DFT results

Compound  Symmetry  System  Method  Result  experiment
Al7Lu2Mg  P-4m2, No. 115  -  r²SCAN  mass density 4.730 g/cm³; mean NN distance 2.668 Å; unit-cell parameter a 4.125 Å; length of lattice vector c 11.62 Å; average distance from the Lu site to its 16 nearest neighbors 3.365 Å  -
Al2SSe2  Cm, No. 8  -  r2SCAN+D3(BJ)  mass density 3.734 g/cm³; mean NN distance 2.357 Å; unit-cell parameter a 19.52 Å; b 3.687 Å; length of lattice vector c 6.377 Å; lattice parameter β (conventional cell) 109.0 deg  -
Cu2HfS4Zn  I-42m, No. 121  -  r²SCAN  mass density 5.255 g/cm³; mean NN distance 2.324 Å; unit-cell parameter a 5.451 Å; length of lattice vector c 10.62 Å; average distance from the Hf site to its 4 nearest neighbors 2.409 Å  -
Al2N4SnZn  I-4, No. 82  -  r²SCAN  mass density 5.165 g/cm³; mean NN distance 1.932 Å; unit-cell parameter a 4.574 Å; length of lattice vector c 9.038 Å; average distance from the Al site to its 4 nearest neighbors 1.890 Å  -
SnSiO4  I41/a  -  r²SCAN  mass density 5.990 g/cm³; mean NN distance 1.723 Å; unit-cell parameter a 4.661 Å; length of lattice vector c 10.76 Å; average distance from the Sn site to its 8 nearest neighbors 2.200 Å  -
InGa3N4  P-4m2  -  r²SCAN  mass density 6.393 g/cm³; mean NN distance 1.981 Å; unit-cell parameter a 3.258 Å; length of lattice vector c 9.301 Å; average distance from the N site to its 4 nearest neighbors 2.004 Å  -
GaInF4  C2/c  -  r²SCAN  mass density 5.067 g/cm³; mean NN distance 1.981 Å; unit-cell parameter a 13.33 Å; b 5.035 Å; length of lattice vector c 5.351 Å; lattice parameter β (conventional cell) 108.0 deg  -
BiO6Sb3  Pc, No. 7  -  r²SCAN  mass density 6.415 g/cm³; mean NN distance 2.008 Å; unit-cell parameter a 5.052 Å; b 5.470 Å; length of lattice vector c 13.52 Å; lattice parameter β (conventional cell) 111.8 deg  -
CN3Ti4  Pmmm, No. 47  -  r²SCAN  mass density 5.292 g/cm³; mean NN distance 2.118 Å; unit-cell parameter a 3.007 Å; b 4.253 Å; length of lattice vector c 6.025 Å; average distance from the Ti site to its 6 nearest neighbors 2.128 Å  -
AlAsGa3P2Sb  Pmm2, No. 25  -  HSE  mass density 4.469 g/cm³; mean NN distance 2.433 Å; unit-cell parameter a 4.021 Å; b 8.046 Å; length of lattice vector c 5.683 Å; mean Sb–neighbor distance (4 nearest neighbors) 2.592 Å  -
K2ScF5  P4/mmm  -  r²SCAN  mass density 2.435 g/cm³; mean NN distance 2.229 Å; unit-cell parameter a 6.085 Å; length of lattice vector c 4.018 Å; average distance from the Sc site to its 6 nearest neighbors 1.993 Å  -
AlN4Sc3  Pm-3m, No. 221  -1.5% uniaxial strain along [001]  HSE  mass density 4.250 g/cm³; mean NN distance 2.172 Å; shortest Al–X distance (X in the first shell) 2.172 Å; d_max from Al to its first coordination shell 2.213 Å; mean ε_trans 0.362 %  -
TiMnRhGe  F-43m  -0.8% biaxial strain in the (001) plane  HSE  mass density 8.964 g/cm³; mean NN distance 2.559 Å; shortest Ge–X distance (X in the first shell) 2.559 Å; d_max from Ge to its first coordination shell 2.559 Å; strain along the (001) plane normal 0.599 %  -
B2CaO6Y  R-3, No. 148  -  r²SCAN  mass density 3.334 g/cm³; mean NN distance 1.558 Å; unit-cell parameter a 5.008 Å; length of lattice vector c 16.97 Å; average distance from the Ca site to its 6 nearest neighbors 2.367 Å  -
CaHfPt2  P4/mmm  -  r²SCAN  mass density 12.65 g/cm³; mean NN distance 2.880 Å; unit-cell parameter a 3.333 Å; length of lattice vector c 7.191 Å; average distance from the Pt site to its 5 nearest neighbors 2.823 Å  -
Cu4GeS6Sn  Cm, No. 8  -  r²SCAN  mass density 4.614 g/cm³; mean NN distance 2.282 Å; unit-cell parameter a 6.545 Å; b 11.31 Å; length of lattice vector c 6.546 Å; lattice parameter β (conventional cell) 108.6 deg  -
C3Ta2V3W  P3m1, No. 156  -  r²SCAN  mass density 11.20 g/cm³; mean NN distance 2.076 Å; unit-cell parameter a 2.997 Å; length of lattice vector c 14.00 Å; average distance from the W site to its 3 nearest neighbors 2.122 Å  -
BrI2Rb3  P-3m1, No. 164  -  HSE  mass density 3.376 g/cm³; mean NN distance 3.619 Å; unit-cell parameter a 5.147 Å; length of lattice vector c 12.65 Å; average distance from the Rb site to its 6 nearest neighbors 3.645 Å  -
Zn2SiO4  Fd-3m  -  r²SCAN  mass density 5.482 g/cm³; mean NN distance 1.785 Å; unit-cell parameter a 8.143 Å; mean Si–neighbor distance (4 nearest neighbors) 1.660 Å  Zn2SiO4 (willemite, R-3): density 4 g/cm³ (specific gravity of mineral)
As4B3In  Cm, No. 8  -  r²SCAN  mass density 5.481 g/cm³; mean NN distance 2.138 Å; unit-cell parameter a 12.01 Å; b 3.570 Å; length of lattice vector c 6.399 Å; lattice parameter β (conventional cell) 99.21 deg  -
AlGa3N4  Pmm2  -  r²SCAN  mass density 5.449 g/cm³; mean NN distance 1.916 Å; unit-cell parameter a 3.158 Å; b 6.317 Å; length of lattice vector c 4.463 Å; average distance from the Al site to its 4 nearest neighbors 1.894 Å  -
O3PtTe  P2_1/m, No. 11  -  r2SCAN+rVV10  mass density 7.909 g/cm³; mean NN distance 1.932 Å; unit-cell parameter a 4.013 Å; b 6.524 Å; length of lattice vector c 6.042 Å; lattice parameter β (conventional cell) 100.3 deg  -
La2NO2PPd2  P4mm, No. 99  -  GGA-PBEsol  mass density 7.135 g/cm³; mean NN distance 2.258 Å; unit-cell parameter a 4.145 Å; length of lattice vector c 7.689 Å; average distance from the N site to its 4 nearest neighbors 2.087 Å  -
LiYPtSn  F-43m  -  r²SCAN  mass density 9.030 g/cm³; mean NN distance 2.903 Å; unit-cell parameter a 6.704 Å; average distance from the Y site to its 8 nearest neighbors 2.903 Å  -